Computed values

We ran transition-state theory on RPBE with PBEsol's prefactor on a lone Sb adatom at a square-microfaceted A step on Pt(111) (remark: the same calculation in r2SCAN+rVV10 missed its lab check on barriers) and found that its jump rate per path parallel to the step at its foot, 25 °C is 120 s⁻¹, its jump rate per path parallel to the step at its foot, 100 °C is 15000 s⁻¹, its jump rate per path parallel to the step at its foot, 250 °C is 3.5e+06 s⁻¹ and its jump rate per path parallel to the step at its foot, 400 °C is 7.3e+07 s⁻¹.
When a lone Sb adatom at a square-microfaceted A step on Co(0001) is calculated with transition-state theory on r²SCAN+rVV10 with RPBE's prefactor (remark: this method missed its lab check on barriers), the jump rate per path parallel to the step at its foot, 25 °C is 4.5e+06 s⁻¹, the jump rate per path parallel to the step at its foot, 100 °C is 6.3e+07 s⁻¹, the jump rate per path parallel to the step at its foot, 250 °C is 1.3e+09 s⁻¹ and the jump rate per path parallel to the step at its foot, 400 °C is 6.8e+09 s⁻¹.
When one Ag adatom at the triangular-microfaceted B step of the Ti(0001) surface is calculated with transition-state theory on RPBE with PBEsol's prefactor (remark: the same calculation in r2SCAN+rVV10 missed its lab check on barriers; only a scale, as the barrier is under 3 kT), the jump rate per path parallel to the step at its foot, 400 °C is 7.8e+10 s⁻¹.
We ran transition-state theory on PBEsol on a lone Ag adatom at a square-microfaceted A step on Rh(111) (remark: the same calculation in r2SCAN+rVV10 missed its lab check on barriers) and found that its jump rate per path parallel to the step at its foot, 25 °C is 8.8e+06 s⁻¹, its jump rate per path parallel to the step at its foot, 100 °C is 1.1e+08 s⁻¹, its jump rate per path parallel to the step at its foot, 250 °C is 2.1e+09 s⁻¹ and its jump rate per path parallel to the step at its foot, 400 °C is 1e+10 s⁻¹.
We ran transition-state theory on PBEsol with r²SCAN+rVV10's prefactor on a single Fe adatom at a close-packed step of W(110) (remark: the same calculation in r2SCAN+rVV10 missed its lab check on barriers) and found that its jump rate per path parallel to the step at its foot, 25 °C is 880 s⁻¹, its jump rate per path parallel to the step at its foot, 100 °C is 74000 s⁻¹, its jump rate per path parallel to the step at its foot, 250 °C is 1.1e+07 s⁻¹ and its jump rate per path parallel to the step at its foot, 400 °C is 1.9e+08 s⁻¹.
We ran transition-state theory on r²SCAN+rVV10 on an isolated In adatom at a close-packed step edge of Cu(100) (remark: this method missed its lab check on barriers) and found that its jump rate per path parallel to the step at its foot, 25 °C is 1.7e+09 s⁻¹, its jump rate per path parallel to the step at its foot, 100 °C is 7e+09 s⁻¹, its jump rate per path parallel to the step at its foot, 250 °C is 3.4e+10 s⁻¹ and its jump rate per path parallel to the step at its foot, 400 °C is 8.3e+10 s⁻¹.
We ran transition-state theory on RPBE on a lone Hf adatom at a square-microfaceted A step on Ni(111) (remark: the same calculation in r2SCAN+rVV10 missed its lab check on barriers) and found that its jump rate per path parallel to the step at its foot, 25 °C is 1.1e+08 s⁻¹, its jump rate per path parallel to the step at its foot, 100 °C is 7.7e+08 s⁻¹, its jump rate per path parallel to the step at its foot, 250 °C is 7.2e+09 s⁻¹ and its jump rate per path parallel to the step at its foot, 400 °C is 2.5e+10 s⁻¹.
When one Cr adatom at the triangular-microfaceted B step of the Hf(0001) surface is calculated with transition-state theory on PBEsol (remark: the same calculation in r2SCAN+rVV10 missed its lab check on barriers; only a scale, as the barrier is under 3 kT), the jump rate per path parallel to the step at its foot, 250 °C is 1.4e+11 s⁻¹ and the jump rate per path parallel to the step at its foot, 400 °C is 2.7e+11 s⁻¹.